| formula | space group | case | method | remark | lowest zone-centre optic mode frequency (negative when imaginary) [cm⁻¹] |
|---|---|---|---|---|---|
| TiAl | P-6m2 | at 8 GPa | MEAM (force field) | - | 240.5 |
| Ba1 Li2 | P6/mmm, No. 191 | - | DFT-PBE | - | 164.9 |
| MnGaSe2Cl | P2/m | - | MACE-MPA-0 (machine-learned potential) | not the ground state | -65.18 |
| Ca1 Cu1 Se2 | P4/mmm, No. 123 | - | DFT-PBEsol | - | -44.96 |
| C3 Si1 Ta1 Ti7 | Cm, No. 8 | - | PET-OMAD-S (machine-learned potential) | - | 58.15 |
| hexagonal-diamond germanium | P63/mmc, No. 194 | - | DFT-PBE | - | 52.08 |
| rock-salt strontium sulphide | Fm-3m, No. 225 | [001] axis strained uniaxially by +2% | DFT-PBEsol | - | 151.8 |
| Cd1 Cu1 O4 Zn2 | Pm, No. 6 | - | MACE-MPA-0 (machine-learned potential) | - | 43.80 |
| Cr1 O6 W1 | P4/mmm, No. 123 | - | DFT-PBE | - | -563.4 |
| C | Fd-3m | +2% biaxial strain in the (001) plane, other dimensions held | GFN1-xTB (tight binding) | - | 1266 |
| Au1 Mn1 Si1 | F-43m, No. 216 | - | DFT-PBE | - | 196.1 |
| B2 S2 Te1 | I41md, No. 109 | - | PET-MAD-S 1.6 (machine-learned potential) | - | 104.1 |
| Ge5Si9 | R3m | - | Tersoff (force field) | - | 49.74 |
| Hf3 N8 Si3 | P-6, No. 174 | - | MACE-MPA-0+D3(BJ) (machine-learned potential) | - | -176.6 |
| ordered Sc0.5In0.5N | P4/mmm, No. 123 | under uniaxial strain of +3% in the [001] direction, other dimensions fixed | PBE+D3(BJ)-ATM | - | 110.0 |
| PtS (platinum monosulfide) | P42/mmc, No. 131 | -0.75% equibiaxial strain in (001) | DFT-r2SCAN | - | 109.1 |